First-principles data

Q: What does GGA-PBEsol give for cubic Re3Ge in Pm-3n (remark: without LO-TO splitting)?
A: The highest phonon wavenumber at q = 0 (without LO–TO splitting) is 212 cm^-1.

Q: What does GGA-PBEsol give for orthorhombic GaAl4As4Sb in Imm2 (remark: without LO-TO splitting)?
A: The highest phonon wavenumber at q = 0 (without LO–TO splitting) is 373 cm^-1.

Task: estimate the MACE-MPA-0 (machine-learned potential) result for orthorhombic Pb2HgS3 in Immm (remark: without LO-TO splitting).
Answer: highest phonon wavenumber at q = 0 (without LO–TO splitting) 215 cm^-1

Task: estimate the GGA-PBEsol result for MoPdS4 in P21/c (remark: without LO-TO splitting).
Answer: highest phonon wavenumber at q = 0 (without LO–TO splitting) 417 cm^-1

Task: estimate the MACE-MPA-0 (machine-learned potential) result for orthorhombic FeGaIn in Pmmm (remark: without LO-TO splitting).
Answer: highest phonon wavenumber at q = 0 (without LO–TO splitting) 234 cm^-1

Q: What does rVV10 give for triclinic C4H12F4O2Te2Sn2 in P-1 (remark: without LO-TO splitting)?
A: The highest phonon wavenumber at q = 0 (without LO–TO splitting) is 3076 cm^-1.

Task: estimate the GGA-PBEsol result for tetragonal TiNi6As in P4/mmm (remark: without LO-TO splitting).
Answer: highest phonon wavenumber at q = 0 (without LO–TO splitting) 292 cm^-1

Q: What does GGA-PBEsol give for Ca2ScTaO6 in P4/mmm (remark: without LO-TO splitting)?
A: The highest phonon wavenumber at q = 0 (without LO–TO splitting) is 828 cm^-1.

Task: estimate the PET-OMat-S (machine-learned potential) result for monoclinic Rb2PbHfSe4 in P2/m (remark: without LO-TO splitting).
Answer: highest phonon wavenumber at q = 0 (without LO–TO splitting) 174 cm^-1

Q: What does EAM (force field) give for orthorhombic Au2Cu3 in Fdd2 (remark: without LO-TO splitting)?
A: The highest phonon wavenumber at q = 0 (without LO–TO splitting) is 208 cm^-1.

Task: estimate the PET-OMat-S (machine-learned potential) result for Ba8Te3SeH8 in C2/m (remark: without LO-TO splitting).
Answer: highest phonon wavenumber at q = 0 (without LO–TO splitting) 847 cm^-1

Q: What does PET-OMat-S (machine-learned potential) give for orthorhombic ordered Hf1.5Ti0.5Cu in Amm2 (remark: without LO-TO splitting)?
A: The highest phonon wavenumber at q = 0 (without LO–TO splitting) is 222 cm^-1.